Crystal	Space group	System	Theory	Remark	Result
Ga2InY2As5	I4mm, #107	-	MACE-MPA-0 (machine-learned potential)	-	formation enthalpy -0.56 eV atom⁻¹
Ga3InN4	R3m, #160	-	GFN1-xTB (tight binding)	-	atomic volume 13.9 Å3/atom
Ti2HfS4Se2	P-3m1, #164	-	DFT-r2SCAN	doubtful: the gap is so narrow that the bands may be crossed or inverted	calculated lowest direct band-gap energy E_dir 0.374 eV
C5N4	R3c, #161	+4.5% shear strain between [1-100] and [11-20]	HSE06+D3	doubtful	hole effective mass (harmonic mean over directions) 3.062 m_0
BiU2N2	I4/mmm, #139	-	DFT (LDA)	-	N(E) within ~0.2 eV of EF 1.806 states/eV per atom; near-EF spin polarization 96.29 %; largest single-site spin moment (m_max) 1.173 μB
CoUSb	F-43m, #216	-	DFT-PBEsol	-	elastic stiffness constant C12 64.95 GPa; elastic stiffness constant C44 32.78 GPa; largest single-site spin moment (m_max) 1.759 μB; transverse elastic wave velocity in the polycrystal 2.143 km s⁻¹; Debye characteristic temperature from elastic data 262.6 K
In5AlP6	C2/m	-	DFT-PBEsol	-	formation enthalpy -0.07 eV atom⁻¹
Pt2CoGe4	C2/m, #12	-	optPBE-vdW	-	calculated band gap 0.00 eV
AlHg7	Fm-3m, #225	-	DFT-PBEsol	-	atomic volume 22.5 Å3/atom
Al2AgCuS2Te2	P1, #1	P1 order with 67% unlike pairs	Hartree-Fock	-	calculated band gap 8.54 eV
Ni2PtPdGe2	P4mm, #99	-	r2SCAN+rVV10	doubtful: it includes the strain energy of another functional's geometry	formation enthalpy -0.43 eV atom⁻¹
Ag5RhPt2	P3m1	on the lattice of Fe5RhPt2	r2SCAN-L	-	N(E) within ~0.2 eV of EF 0.581 states/eV per atom